When Cl substituting for O in magnetite (Fe3O4) (Fd-3m) (1 in 16) is calculated with r²SCAN, the substitution energy is 2.07 eV.
When the (110) surface of Pd5Sn (Cmme) (6.8 Å film) is calculated with r2SCAN+SOC, the workfunction is 4.97 eV.
When Cu5SbAs2Se8 (P1) (close pair) is calculated with HISS, the N(E) within ~0.4 eV of E_F is 0.277 states/eV per atom.
We ran HISS+SOC on GeKNO (Pca21) and found that its calculated direct band gap is 5.397 eV.